the reaction Ni(PF3)4(g) + 6 SiH2Cl2(g) → NiSi2(s) + 4 SiHCl3(g) + 4 PF3(g) + 4 H2(g) | r2SCAN+rVV10//rev-vdW-DF2 (remark: this method missed its lab check, putting depositions too far uphill) | reaction energy (electronic) 1.05 eV | reaction Gibbs energy at 200 °C with all gaseous species at partial pressures of 1 bar -2.29 eV | reaction Gibbs energy at 300 °C with all gaseous species at partial pressures of 1 bar -2.89 eV | reaction Gibbs energy at 400 °C with all gaseous species at partial pressures of 1 bar -3.50 eV
SiF<sub>2</sub>I<sub>2</sub> adsorbed on the Si-terminated CoSi<sub>2</sub>(111) surface | r2SCAN+rVV10//rev-vdW-DF2 (remark: the same calculation in rev-vdW-DF2 missed its lab check on binding energies) | adsorption Gibbs free energy ΔG<sub>ads</sub>(T, p) at T = 200 °C and p = 10 Pa, harmonic approximation 0.82 eV | adsorption Gibbs free energy ΔG<sub>ads</sub>(T, p) at T = 300 °C and p = 10 Pa, harmonic approximation 1.08 eV | adsorption Gibbs free energy ΔG<sub>ads</sub>(T, p) at T = 400 °C and p = 10 Pa, harmonic approximation 1.34 eV
rutile TiO2 with 1 Zr for Ti in 8 formula units, (101) film clamped to the lattice of SnO2, space group P1, the ideal rutile cell's axes | LDA (remark: not checked against measurements; for one orientation of the dopants; the cell is polar, so this may be a frozen ferroelectric's response; undoped rutile TiO2 comes out much too soft; includes local shifts around the defects) | ionic polarisation (point-charge model, formal valences) 5.7 μC/cm²
gaseous [BMe2(OtBu)]2 | PBE0-D3(BJ) | B-C bond length (central atom to ligand) 1.599 Å | B-O bond length (central atom to ligand) 1.560 Å | IAO partial charge of the central B atom 0.41 e | central-atom B charge from Bader charge analysis 2.12 e | distance between the two central atoms 2.299 Å
alpha-quartz silicon(IV) oxide (P3<sub>2</sub>21), Mg<sub>Si</sub>–C<sub>Si</sub> center, charge -1, C1 symmetry, local vibrational mode: the 2nd highest of 2 | r2SCAN (remark: its lab check passed, but had no case like this) | ω<sub>harm</sub> 1344 cm-1 | harmonic wavenumber ν̃ with the defect's carbon-12 atom replaced by carbon-13 1312 cm-1
Mo(C<sub>2</sub>H<sub>5</sub>)F<sub>4</sub> + H → MoF<sub>4</sub> + C<sub>2</sub>H<sub>6</sub> reaction with all species adsorbed on Mo(110) | harmonic transition-state theory on r2SCAN+rVV10//rev-vdW-DF2 (remark: the same calculation in rev-vdW-DF2 missed its lab check on barriers) | 200 °C forward rate constant per site at unit coverages, log10(k/s⁻¹) 0.2 | 300 °C forward rate constant per site at unit coverages, log10(k/s⁻¹) 2.4 | 400 °C forward rate constant per site at unit coverages, log10(k/s⁻¹) 4.0 | log10 of the site-normalized backward rate constant in s⁻¹ at unit coverages, 300 °C 1.9
wurtzite Al0.75Sc0.25N with Be on 18.8% of the cation sites and compensating vacancies on 6.25% of the N sites, stress-free, one quasi-random Al27Sc12Be9N45 cell | r2SCAN+rVV10 | unit-cell volume per cation site 21.86 Å^3 | c/a axial ratio 1.481 | u<sub>avg</sub> (wurtzite internal parameter) 0.4136
hydroxylated m-ZrO<sub>2</sub>(-111) surface at a bridging OH coverage of 4.5 nm⁻², band of the O-H stretch of OH bonded to two Zr (one mode per cell) at the reacting site before the step O-H* + SiMe3(NMe2) → O-SiMe3* + HNMe2, lateral cell size 1.3 nm² | r2SCAN+rVV10 | average length of the stretching bonds 0.964 Å | interatomic force constant along the bond axis, from the Cartesian Hessian 48.6 eV/Å²
wz-AlN:Ca,Ti with 16.7% Ca and 16.7% Ti as percentages of all cation sites, (0001) film, equibiaxial strain -2%, one SQS realization, cell contents Al<sub>32</sub>Ca<sub>8</sub>Ti<sub>8</sub>N<sub>48</sub> | r2SCAN (remark: the same calculation in r2SCAN+rVV10 missed its lab check) | ε∞ (E ⊥ c) 5.13 | out-of-plane optical dielectric constant (parallel to c) 5.32
anatase-phase TiO<sub>2</sub> with 2 B substituted for Ti and 1 O atom removed in a cell of 8 formula units, stress-free P1 cell, most stable atomic arrangement found, axes from the ideal anatase lattice (a ≤ b), evaluated for a single domain at 0 K with strain clamped | r2SCAN+rVV10 with PBEsol's Born charges and ε∞ (remark: this method missed its lab check; the anatase cell is probably only metastable) | orientationally averaged static dielectric constant 27.9 | static k-value in the a direction 37.9 | static dielectric constant along b 33.6 | c-axis static dielectric constant 12.3
hydroxylated α-Al<sub>2</sub>O<sub>3</sub>(0001) surface (15.3 bridging OH nm⁻²), reaction O-H* + CoCp2 → O-Co(C5H5)* + CpH (first ligand exchange), 1.37 nm² slab cell | rev-vdW-DF2//r2SCAN+rVV10 (remark: not checked against measurements; its electronic state is in doubt) | reaction energy ΔE, separated reactants → separated products 1.13 eV | reaction energy at the most stable site found, from separated reactants to separated products 1.07 eV
Ge:Sb (Fd-3m, [Sb] = 8.1×10²⁰ cm⁻³, 1.85% of Ge sites), neutral dopants on a regular lattice, r2SCAN cell of the dopant-free crystal, SOC off, L valley used for the CBM | TASK on r2SCAN geometries (remark: not checked against measurements) | ε<sub>F</sub> − ε<sub>c</sub> for rigid undoped-host bands at matched electron concentration 0.458 eV | Fermi-level density of states N(E<sub>F</sub>) for the same number of electrons in rigid host bands 3.9e+21 per eV per cm³
W_6 cluster supported on a WS<sub>2</sub> monolayer, no chemical reaction with the support | rev-vdW-DF2 (remark: the same calculation in r2SCAN+rVV10 missed its lab check) | energy of the heaped or upright form less the flat-lying form -2.98 eV
gas-phase reaction WCl5 + cyclo[OSiH2OSiH2OSiH2] → W(OSiH2OSiH2OSiH2Cl)Cl4, second reactant: a molecular model of a siloxane ring of three Si; surface modeled: silica | PW6B95-D3(BJ)//ωB97X-D3(BJ) (remark: not checked against measurements; strong spin-orbit coupling is left out) | activation enthalpy ΔH‡ at 298 K for the doublet pathway from isolated reactants 26.2 kJ/mol
an extra Mo atom in amorphous Nb2O5, charge +3, Fermi level at mid-gap, mean over cells' lowest sites | PBEsol on r2SCAN geometries (remark: not checked against measurements; a learned potential made the glass; this method may prefer other sites) | solution energy relative to bulk Mo -2.11 eV | formation energy with μ_Mo set to the energy of an isolated Mo atom -9.23 eV
2×1-reconstructed Ge(100) with each dimer atom terminated by one H, reaction Ge-H* + AlMe3 → Ge-AlMe2* + CH4 (ligand exchange on a hydrogen-ended surface), 1.28 nm² slab cell | transition-state theory on rev-vdW-DF2//r2SCAN+rVV10 (remark: not checked against measurements) | lg(r/s⁻¹) per free surface site, gas → TS, 1 Torr, 100 °C -3.4 | lg(r/s⁻¹) per free surface site, gas → TS, 1 Torr, 200 °C -2.6 | lg(r/s⁻¹) per free surface site, gas → TS, 1 Torr, 300 °C -2.0 | lg(r/s⁻¹) per free surface site, gas → TS, 1 Torr, 400 °C -1.6 | lg(k/s⁻¹), adsorbed state → TS, at 100 °C 3.1 | lg(k/s⁻¹), adsorbed state → TS, at 200 °C 5.2
uncovered TiN(100) compared with amorphous SiO<sub>2</sub> having an OH density of 4.1 nm⁻², initial uptake of trimethylindium with no inhibitor, precursor partial pressure 10 Pa | transition-state theory on optB88-vdW//r2SCAN+rVV10 (no better than guessing on published processes) (remark: r2SCAN+rVV10 missed its lab check on sticking probabilities; first steps on ideal surfaces, not a film's selectivity; one patch of a glass that a learned potential made; the limits are for a further step that takes 1 s or no time; the slab has a lower form; this approach missed its lab check on selectivity) | lower limit of log10 of the uptake rate on TiN(100) over that on SiO<sub>2</sub> at 150 °C -6.5 | lower limit of log10 of the uptake rate on TiN(100) over that on SiO<sub>2</sub> at 250 °C -8.8 | lower limit of log10 of the uptake rate on TiN(100) over that on SiO<sub>2</sub> at 350 °C -9.5 | upper limit of log10 of the uptake rate on TiN(100) over that on SiO<sub>2</sub> at 150 °C 0.0 | upper limit of log10 of the uptake rate on TiN(100) over that on SiO<sub>2</sub> at 250 °C -0.1 | upper limit of log10 of the uptake rate on TiN(100) over that on SiO<sub>2</sub> at 350 °C -0.3
chlorine incorporated in place of oxygen in an amorphous oxide of In, Ga and Zn in the atomic ratio 2:3:1, nearest neighbors of the original O atom: Ga (1.86 Å), Zn (2.05 Å), In (2.10 Å), In (2.30 Å), E<sub>F</sub> = E<sub>C</sub>, vs. ½Cl<sub>2</sub> and ½O<sub>2</sub> | r2SCAN (remark: a learned potential made the glass; not checked against measurements; one site in one model) | energy required to form the defect in charge state +1 2.26 eV
thermal ALD of Ru on Ru(0001) from Ru(chd)(CO)3, then O2, doses: 10 Pa for 2 s then 100 Pa for 10 s, with 5 s purges, chd: 1,3-cyclohexadiene | a mean-field microkinetic model on rev-vdW-DF2 (worse than guessing on published processes) (remark: this model missed its lab check; the model has no sink for the precursor's carbon, so any that stays limits growth; by-products leave only because the model's crowding weakens their binding; self-limited growth) | net number of Ru atoms deposited per unit area per cycle at 100 °C 6.6 atoms/nm²
gas-phase reaction SiH2Br2 + H2O → SiH2Br(OH) + HBr | r2SCAN-D4//PBE0-D3(BJ) (remark: not checked against measurements; the barrier from the reactants' complex may be much higher) | Δ‡H (one step, 298 K, from separated reactants) 35.8 kJ/mol
gaseous RuCl2(OH), name: dichloro(hydroxo)ruthenium | PBE0-D3(BJ)//ωB97X-D3(BJ) (remark: a ground state's spin is unsure) | ΔE<sub>el</sub>(quartet → doublet) 0.19 eV
clean TiN (100) facet, reaction Ru(C6H6)(chd) → Ru(chd)* + C6H6* (Ru(C6H6)(chd) = (benzene)(1,3-cyclohexadiene)ruthenium) at a full inhibitor layer of bis(dimethylamino)dimethylsilane (bound by SiMe2(NMe2)2 → SiC4H12N* + C2H6N*; 1.1 per nm²), less one molecule per cell,, supercell area 1.78 nm², p<sub>gas</sub> = 10 Pa | transition-state theory on r2SCAN+rVV10 (remark: not checked against measurements; from a constrained structure, not a true saddle; with estimated vibrations) | Arrhenius E<sub>a</sub> of the reaction from the adsorbed state at 250 °C 0.53 eV | log10 A (s⁻¹), reaction from the adsorbed state, 250 °C 13.0 | log k (base 10, k in s⁻¹) for the surface reaction from the adsorbed state at 250 °C 7.9 | log10(k_−1/s⁻¹) for the reverse step at 250 °C -2.3 | base-10 logarithm of the reactive sticking coefficient, 250 °C -1.8
freestanding (-111)-oriented monoclinic HfO<sub>2</sub> (P21/c) thin film with a thickness of 6 cation layers, clean surfaces, 1 Be substituting for Hf and 1 O vacancy per 44 Å² cell, dopants in the central layers | r2SCAN+rVV10 (remark: not checked against measurements) | solution energy (taking up wurtzite BeO and giving off monoclinic HfO2) 3.384 eV per Be | absolute difference in vacuum-level step between the doped and undoped films 0.38 eV
gas-phase reaction HCl + cyclo[NHSiH2NHSiH2] → NH2SiH2NHSiH2Cl, second reactant: a molecular model of a silazane ring of two Si; surface modeled: silicon nitride | PBE0-D3(BJ)//ωB97X-D3(BJ) (remark: not checked against measurements; a structure keeps a stray imaginary mode) | Δ<sub>r</sub>H(298 K) -135.6 kJ/mol